{"compound": "transition state of the gas-phase oxidative addition Ru(cymene) + H2O → RuH(cymene)(OH)", "system": "triplet path; cymene: p-cymene", "method": "ωB97X-D3(BJ)", "absolute frequency of the imaginary mode [cm-1]": 1227, "Hirshfeld charge of the first reactant fragment [e]": 0.17, "summed atomic spin populations Σρ_spin of the reactant 1 fragment": 1.73}
{"compound": "the transition state of the gas-phase reaction HCl + SiH(NH2)3 → H2 + SiCl(NH2)3", "system": "singlet path; second reactant: a molecular model of a hydride on nitride; surface modeled: silicon nitride", "method": "ωB97X-D3(BJ)", "absolute frequency of the imaginary mode [cm-1]": 547, "H–Si distance for the extra bond between the two reactants [Å]": 1.85, "MBO of the extra H–Si bond between the two reactants": 0.18, "Hirshfeld charge of the first reactant fragment [e]": -0.27}
{"compound": "transition state of the gas-phase oxidative addition Pt(acac)2 + HCl → PtH(acac)2Cl", "system": "singlet path; acac: acetylacetonate", "method": "ωB97X-D3(BJ)", "absolute frequency of the imaginary mode [cm-1]": 68, "Hirshfeld charge of the first reactant fragment [e]": 0.72}
{"compound": "the transition state of the gas-phase oxidative addition Co(CO)2(NO) + SiH2Cl2 → CoH(SiHCl2)(CO)2(NO)", "system": "singlet path", "method": "ωB97X-D3(BJ)", "remark": "spin-contaminated", "absolute frequency of the imaginary mode [cm-1]": 27, "Hirshfeld charge of the first reactant fragment [e]": 0.00, "magnitude of the net spin population on the first reactant's atoms": 0.00}